Simulation summary

rev-vdW-DF2 predicts that the loss of one H atom from adsorbed CHCCCHO to the Ir(100) surface, leaving CHCCCO* and H* has a d$_{TS}$(C-H), breaking bond of 1.42 Å, an absolute value of the transition-state imaginary frequency, frozen slab of 317 1/cm, a q$_{Bader}$(ads) at the TS of -0.53 e and a ZPE correction to the forward barrier of -0.18 eV.